Calculated properties

| Compound | System | Method | Remark | Calculated E_g(doped) − E_g(undoped), taken between host-like band edges [eV] |
|---|---|---|---|---|
| Zn₂SnO₄ (P₄₁₂₂):In_Zn 6.25%, 1.5×10²¹ cm⁻³ | ordered array of neutral impurities, 6 nearest-neighbor O, pure host's r2SCAN lattice, local symmetry 2, spin-orbit coupling neglected | r²SCAN | the same calculation in HSE06 missed its lab check; another form is close in energy, and other methods may prefer it | -0.058 |